Within DFT (r2SCAN), ordered Cd<sub>0.5</sub>Zn<sub>0.5</sub>Te (space group R3m, no. 160) is found to have an E − E(P-4m2) of 8.17 meV per atom. fergusonite YTaO<sub>4</sub> (space group C2/c, no. 15) was studied in AM05 (remark: doubtful: it includes the strain energy of another functional's geometry), where its E − E(P-4m2) equals -206.5 meV per atom. Within LAK, ScTaO<sub>4</sub> (space group C2/c, no. 15) (remark: doubtful: it includes the strain energy of another functional's geometry) is found to have an E − E(P-4m2) of -116.9 meV per atom. Within DFT (PBEsol), HfSnO<sub>4</sub> (space group Cmmm, no. 65) is found to have an E − E(P-4m2) of -64.73 meV per atom. ordered Hf<sub>0.5</sub>Zr<sub>0.5</sub>O<sub>2</sub> (space group Cmmm, no. 65) was studied in DFT (r2SCAN) (remark: doubtful: it includes the strain energy of another functional's geometry), where its E − E(P-4m2) equals 13.91 meV per atom. ordered HgSe<sub>0.5</sub>Te<sub>0.5</sub> (space group P3m1, no. 156) was studied in Stillinger-Weber (force field), where its E − E(P-4m2) equals 4.98 meV per atom. Within DFT (LDA), ordered Cd<sub>0.5</sub>Zn<sub>0.5</sub>Se (space group R3m, no. 160) is found to have an E − E(P-4m2) of 10.78 meV per atom. AlTaO4 (space group I41/a) was studied in revTPSS (remark: doubtful: it includes the strain energy of another functional's geometry), where its E − E(P-4m2) equals -160.7 meV per atom.